KTlRuO₄ (No. 2) by r2SCAN+rVV10 → average Bader volume per K atom 18.1 Å³, average Bader volume per Tl atom 26.6 Å³, average Bader volume per Ru atom 11.3 Å³, average Bader volume per O atom 14.8 Å³
RhZn₂Ge₂ (No. 12) by r2SCAN meta-GGA → average Bader volume per Rh atom 17.7 Å³, average Bader volume per Zn atom 13.6 Å³, average Bader volume per Ge atom 17.3 Å³
Rh₂ZnB (No. 160) by r2SCAN meta-GGA → average Bader volume per Rh atom 15.3 Å³, average Bader volume per Zn atom 12.7 Å³, average Bader volume per B atom 6.1 Å³
CsCr₂TiO₈ (No. 12) by r2SCAN+U → average Bader volume per Cs atom 36.0 Å³, average Bader volume per Cr atom 7.6 Å³, average Bader volume per Ti atom 7.0 Å³, average Bader volume per O atom 17.1 Å³
CaSn₂S₅ (No. 2) by r2SCAN+rVV10 → average Bader volume per Ca atom 14.3 Å³, average Bader volume per Sn atom 16.7 Å³, average Bader volume per S atom 29.1 Å³
MnFe₃Cr₂(PO₄)₆ (No. 1) by r2SCAN+U → average Bader volume per Mn atom 7.7 Å³, average Bader volume per Fe atom 7.5 Å³, average Bader volume per Cr atom 8.8 Å³, average Bader volume per P atom 2.8 Å³, average Bader volume per O atom 14.7 Å³
Na3LiNiSeO6 (C2) by r2SCAN+U → average Bader volume per Na atom 7.6 Å³, average Bader volume per Li atom 3.0 Å³, average Bader volume per Ni atom 9.2 Å³, average Bader volume per Se atom 6.6 Å³, average Bader volume per O atom 13.2 Å³
La2Ni4GaSi (P-3m1) by r2SCAN meta-GGA → average Bader volume per La atom 22.8 Å³, average Bader volume per Ni atom 15.6 Å³, average Bader volume per Ga atom 16.8 Å³, average Bader volume per Si atom 18.2 Å³
C₁₁H₈Cl₂N₂OZn (No. 15) by r2SCAN+rVV10 → average Bader volume per N atom 12.8 Å³, average Bader volume per H atom 6.2 Å³, average Bader volume per Zn atom 11.8 Å³, average Bader volume per C atom 9.8 Å³, average Bader volume per O atom 17.2 Å³, average Bader volume per Cl atom 34.0 Å³
C₁₃H₁₈N₂O₄ (No. 2) by r2SCAN+rVV10 → average Bader volume per C atom 9.8 Å³, average Bader volume per H atom 4.9 Å³, average Bader volume per O atom 18.2 Å³, average Bader volume per N atom 15.9 Å³
Ba₄Au₃Ga (No. 25) by r2SCAN meta-GGA → average Bader volume per Ba atom 31.5 Å³, average Bader volume per Au atom 37.8 Å³, average Bader volume per Ga atom 34.3 Å³
GeIrTe (No. 4) by r2SCAN meta-GGA → average Bader volume per Ge atom 16.6 Å³, average Bader volume per Ir atom 20.4 Å³, average Bader volume per Te atom 23.9 Å³
Tl₃MnO₆ (No. 148) by r2SCAN meta-GGA → average Bader volume per Tl atom 17.2 Å³, average Bader volume per Mn atom 7.3 Å³, average Bader volume per O atom 12.9 Å³
CsFeInH₆ (No. 149) by r2SCAN meta-GGA → average Bader volume per Cs atom 39.9 Å³, average Bader volume per Fe atom 11.1 Å³, average Bader volume per In atom 18.2 Å³, average Bader volume per H atom 8.2 Å³
zircon-type HoVO₄ by r2SCAN meta-GGA → average Bader volume per Ho atom 12.5 Å³, average Bader volume per V atom 7.4 Å³, average Bader volume per O atom 14.7 Å³
Y₂PdAs₂ (No. 186) by r2SCAN meta-GGA → average Bader volume per Y atom 15.6 Å³, average Bader volume per Pd atom 20.4 Å³, average Bader volume per As atom 29.2 Å³